DFT results

Task: estimate the r2SCAN result for interstitial Cu in amorphous SiBCN containing 8% H (q = +1, ensemble mean over amorphous models, lowest-energy site in each) (remark: the glass is a bond-switching model; the guest binds to a flaw of the glass in some cells).
Answer: Bader charge of Cu 0.48 e and net spin moment 0 μB

Task: estimate the r²SCAN (VASP) result for interstitial Cu at the single Shockley stacking fault (3,1) on (0001) in silicon carbide (P6₃mc) (4H polytype, Zhdanov symbol read towards the Si-terminated face, charge state q = +1).
Answer: Bader charge of Cu (on the lowest site in or beside the fault) 0.3 e, shortest Cu-C distance (on the lowest site in or beside the fault) 1.963 Å, Bader charge of Cu (far from the fault) 0.3 e and shortest Cu-C distance (far from the fault) 1.963 Å